First-principles data

* gas-phase cleavage of the parent ion TiClBr⁺ into the fragment ion TiBr⁺ and atomic Cl: ωB97M-V//ωB97X-D3(BJ) (remark: not checked against measurements) dissociation energy at 0 K 3.79 eV
* gas-phase dissociation NiCl2(NMe3)⁺ (in loosely held pieces) → NiCl2⁺ + NMe3: ωB97M-V//ωB97X-D3(BJ) (remark: not checked against measurements; a ground state's spin is unsure; spin-contaminated) dissociation energy at 0 K 3.96 eV
* dissociation of ScI2⁻ into ScI and I⁻ in the gas phase: ωB97M-V//ωB97X-D3(BJ) (remark: not checked against measurements; spin-contaminated; a ground state's spin is unsure) dissociation energy at 0 K 2.44 eV
* reaction Sn(O2CH)2⁺(g) → Sn(O2CH)⁺(g) + O2CH(g): ωB97M-V//ωB97X-D3(BJ) (remark: not checked against measurements) dissociation energy at 0 K 1.89 eV
* gas-phase dissociation GaBr3(SMe2)⁺ → GaBr3⁺ + Me2S: ωB97M-V//ωB97X-D3(BJ) (remark: not checked against measurements) dissociation energy at 0 K 2.16 eV
* the gas-phase dissociation TiCl3Br⁻ → TiCl3⁻ + Br: ωB97M-V//ωB97X-D3(BJ) (remark: not checked against measurements; unsure, as CCSD(T) disagrees) dissociation energy at 0 K 3.83 eV
* cleavage of free IrCl(CO)⁺ into Ir(CO) and Cl with the charge retained on the Cl fragment: ωB97M-V//ωB97X-D3(BJ) (remark: not checked against measurements) dissociation energy at 0 K 7.27 eV
* gas-phase dissociation TeH(iPr)⁻ (in loosely held pieces) → Te(iPr) + H⁻: ωB97M-V//ωB97X-D3(BJ) (remark: not checked against measurements; a structure keeps a stray imaginary mode) dissociation energy at 0 K 2.06 eV
* dissociation of AsO2Br⁻ into AsO2⁻ and Br in the gas phase: ωB97M-V//ωB97X-D3(BJ) (remark: not checked against measurements) dissociation energy at 0 K 1.50 eV
* the gas-phase dissociation Si(NMe2)3⁺ → Si(NMe2)2⁺ + NMe2: ωB97M-V//ωB97X-D3(BJ) (remark: not checked against measurements) dissociation energy at 0 K 4.66 eV
* dissociation of TiCl2(OH)⁻ into TiCl(OH)⁻ and Cl in the gas phase: ωB97M-V//ωB97X-D3(BJ) (remark: not checked against measurements; a structure keeps a stray imaginary mode) dissociation energy at 0 K 5.18 eV
* loss of H⁻ from the loosely bound CH2FCHF2⁻ complex to give CHF2CHF in the gas phase, parent molecule: 1,1,2-trifluoroethane: ωB97M-V//ωB97X-D3(BJ) (remark: not checked against measurements; the ion is at best metastable) dissociation energy at 0 K 3.04 eV